Compound, Space group, System, Method, Remark, Electron-phonon interaction constant lambda, Electronic mean free path ℓ at room temperature [nm]
CoGe2, Pnnm, -, GGA-PBEsol, -, 0.494, 4.023
RuO2, P42/mnm, +3.38% shear strain between [100] and [001], r²SCAN, -, 0.616, 5.283
Ca2Ga3Si, Cm, -, r²SCAN, -, 0.646, 4.277
orthorhombic La2Rh2Sb, Immm, -, r²SCAN, -, 0.616, 3.457
cubic ScPdSn, F-43m, -, r²SCAN, -, 0.474, 4.529
monoclinic Ru2Rh, C2/c, -, r²SCAN, -, 0.423, 7.158
B33 HfNi, Cmcm, -, r²SCAN, doubtful, 0.394, 6.387
orthorhombic Ru2PtNi, Cmmm, +2.4% (100) biaxial strain, GGA-PBEsol, -, 0.654, 3.073